compound & system & method & remark & result \\
\hline
elementary step PH2* + * → PH* + H* on Ru(0001) & - & optB88-vdW//rev-vdW-DF2 & not checked against measurements & ΔE of reaction with adsorbates at infinite separation -0.69 eV \\
SiCl2 adsorbate on Rh(211) & - & rev-vdW-DF2 & this method missed its lab check on binding energies; some starts fell apart, so it may be short-lived & adsorption free energy in the harmonic approximation at 200 °C and 10 Pa -2.56 eV; adsorption free energy in the harmonic approximation at 300 °C and 10 Pa -2.30 eV; adsorption free energy in the harmonic approximation at 400 °C and 10 Pa -2.05 eV \\
gas-phase ion-pair formation e⁻ + GeEtCl3 → GeEtCl2⁺ + Cl⁻ + e⁻ & - & r2SCAN-D4//ωB97X-D3(BJ) & not checked against measurements & reaction threshold energy from thermochemistry at 0 K 7.96 eV \\
a-InGaZnO4 (cooling rate 270 K/ps) & O atom (bonded to 2 In and 2 Zn; 3.48 Å from the defect) at interstitial H (charge +1; as a hydroxyl; nearest metals Ga at 2.5 Å, Zn at 2.5 Å, Ga at 2.7 Å, Ga at 3.4 Å and In at 3.4 Å) & DFT-r2SCAN & such values missed their lab check; a learned potential made the glass & ¹⁷O quadrupole coupling constant (C_Q) -2.00 MHz; quadrupole asymmetry parameter η 0.52 \\